compound  space group  system  method  remark  result
Co (0001), bare  -  MoCl5 adsorbed on a full inhibitor layer of acetic acid (bound by AcOH → C2H3O2* + ½ H2; 6.8 per nm²), less one molecule per cell,, 1.47 nm² cell, gas at 10 Pa  transition-state theory on r2SCAN+rVV10  not checked against measurements; it binds more strongly between the inhibitors; the adsorbed precursor is ionized, so this holds only at about one per cell; with estimated vibrations  log10 of the equilibrium fractional coverage by the intact molecule at 400 °C, ignoring reactions -0.1
TaNF3 adsorbed on (10-11)-oriented ε-TaN terminated by nitrogen atoms  -  -  rev-vdW-DF2  -  Bader net charge Q_ads -0.93 e; adsorption-induced work function change at a coverage of one adsorbate per 1.12 nm² 0.57 eV; highest harmonic vibrational frequency of the adsorbate 753 cm-1
Si2H6 on α-cristobalite SiO2(101) with 4.9 single silanols per nm²  -  coverage 0.61 per nm², intact  r2SCAN+rVV10  -  surface distortion energy 0.01 eV; deformation energy of the adsorbate 0.00 eV; interaction energy of the deformed adsorbate and surface -0.36 eV; nonlocal dispersion contribution to the adsorption energy -0.22 eV
amorphous InGaZnO4  -  O atom (bonded to 1 Ga and 2 Zn; to 2 Ga and 2 Zn without the defect; 1.68 Å from the defect) at interstitial H (charge -1; as a hydroxyl; nearest metals Ga at 2.2 Å, Zn at 2.3 Å, Ga at 2.7 Å, Ga at 2.7 Å and In at 3.0 Å)  HSE06 on r2SCAN geometries  such values missed their lab check; a learned potential made the glass; metals trap two of the electrons, and in HSE06 such forms are almost never as stable as charge +1  oxygen-17 quadrupolar coupling C_Q 4.28 MHz
dissociation of MoO2(HBr)(NH2)* into MoO2(NH2)* and HBr* on Mo/N-terminated β-Mo2N(001)  -  -  rev-vdW-DF2  this method puts whole depositions too far uphill  ΔE_rxn (species adsorbed separately) -0.08 eV
bixbyite Sc2O3  -  W_{Sc}, on the 8a site with 6 O neighbours at a mean 2.12 Å  DFT-r2SCAN  -  dNN(W–O) at q = -1 2.12 angstrom; distance of the W atom from the lattice site, charge -1 0.27 angstrom
gas-phase dissociation GeMe⁻ → Ge + CH3⁻  -  -  ωB97M-V//ωB97X-D3(BJ)  not checked against measurements; an atom's spin-orbit lowering may be too small  energy change on dissociation at 0 K 3.27 eV
lanthanum-doped Hf0.5Zr0.5O2 in the polar Pca2_1 phase, La on 6.25% of cation sites with compensating V_O on 1.56% of O sites  -  (111) film at -2% biaxial strain, one quasi-random Hf15Zr15La2O63 cell, uniform polarization reversal through the tetragonal structure  DFT (LDA)  not checked against measurements  polarization reversal barrier 53.6 meV per formula unit; energy of the polarization-reversed state with respect to the starting state, for a fixed dopant arrangement 47.4 meV per formula unit; ferroelectric polarization Ps along c, half of the total reversal 2P_s 50.3 μC cm⁻²
N in place of one Al atom in the top plane of the Al-terminated RuAl(100) surface  -  N relaxes off the site  rev-vdW-DF2  -  Δz of N from the topmost clean-surface atoms (positive outward) -1.04 angstrom; off-centre displacement of the nitrogen atom 1.04 angstrom; nearest-neighbor N–Al distance 1.98 angstrom; nearest-neighbor N–Ru distance 2.03 angstrom; net Bader charge of N -1.22 e; greatest distance moved by a host atom 0.21 angstrom
Ir  Fm-3m  Te on Ir's site at the coherent twin boundary on (111)  DFT-r2SCAN  this method missed its lab check  Δγ per 1% of sites (dilute random solution estimate) -6.6 mJ/m²
S interstitial at the asymmetric 70° (10 -6 -4 1)/(8 -6 -2 -9) grain boundary in hcp Ru  -  site ranked 40 of 76 from the most stable by a learned potential, 0.99 solute atoms per nm²  r2SCAN + Landauer transport  this method missed its lab check on pure metals' clean boundaries  ΔRA relative to the clean boundary 0.093 fΩ m²; AR 0.852 fΩ m²; 1 − T̄ for electrons incident from the (10 -6 -4 1) grain (T̄ = mean transmission probability) 54.6 %; 1 − T̄ for electrons incident from the (8 -6 -2 -9) grain (T̄ = mean transmission probability) 60.1 %; G/A (Landauer) 0.6730 ×10¹⁵ S/m²
N on O's site in amorphous Ga-Zn oxide (Ga:Zn = 1:5)  -  at an O site originally bonded to Ga at 1.80 Å, Zn at 1.89 Å, Zn at 1.98 Å, Fermi level at the conduction band minimum, against ½N2 and ½O2  HISS  a learned potential made the glass; not checked against measurements, and a related check on crystals missed; one site in one model  formation energy in charge state +1 6.57 eV; formation energy in charge state -1 4.26 eV